Calculated properties

| Compound | Symmetry | System | Functional | Remark | Result |
|---|---|---|---|---|---|
| Ti4GaC2S(11-20) surface | P-6m2 | slab thickness = 4.7 Å | HSE06 | - | vacuum work function 3.81 eV |
| In2Te3 | P1 | 2D sheet, 3-layer stack | rVV10 | doubtful | vacuum work function 5.32 eV |
| HfTi2N2(010) surface | Immm | slab thickness = 4.1 Å | r2SCAN | - | surface energy per unit area 2.01 J m-2 |
| V5Cr4Ni(101) surface | P4/mmm | slab thickness = 8.5 Å | PBEsol | - | electronic density of states near the Fermi level (within about 0.2 eV) 1.058 states/eV per atom |
| BaAgSi(11-20) surface | P63/mmc | slab thickness = 6.6 Å | HSE06 | - | calculated E_g 0.00 eV |
| MnFe3Co | - | slab model of the (010) surface, about 8 Å thick, orientation given in the ordered crystal's axes, with platinum in place of the outermost manganese | PBEsol | - | electronic density of states near the Fermi level (within about 0.2 eV) 1.236 states/eV per atom; DOS spin polarization near E_F 3.78 %; largest local spin magnetic moment μ_spin 2.673 μB |
| Ga2AlB2As5 | R3m | (11-20) surface, 3.7 Å film | GAM | - | electron affinity 3.71 eV |
| CaCu9Cd2(100) surface | P4/mbm | slab thickness = 4.1 Å | HISS | - | calculated E_g 0.00 eV |
| TlNO2(10-10) surface | P3121 | slab thickness = 15.9 Å | r2SCAN | - | ionisation energy 5.51 eV |
| Y4AlS3 | Cmmm | neutral Al vacancy, 32-atom cell, from the pure elements | HSE06 | doubtful: it includes the strain energy of another functional's geometry | defect formation enthalpy ΔH_f 0.78 eV |
| SrCF(010) surface | C2/m | slab thickness = 6.1 Å | HSE06 | - | ionisation energy 5.19 eV |
| Zr5Sb3P | P63/mcm | - | BEEF-vdW | - | electronic density of states near the Fermi level (within about 0.4 eV) 0.580 states/eV per atom |